DFT results

PBEsol on r2SCAN+rVV10 geometries gives an isolated TiO$_2$(101) slab of 6 cation layers cleaved from bulk anatase (I41/amd) (2×1 in-plane supercell, bare slab, 1 Sr replacing Ti plus 1 O vacancy in a 39 Å² cell, dopants in the film's middle layers) (remark: not checked against measurements) a solution energy (taking up rock-salt SrO and giving off rutile TiO2) of 1.276 eV per Sr and an absolute value of the change in the vacuum potential jump on dopant incorporation of 0.38 eV.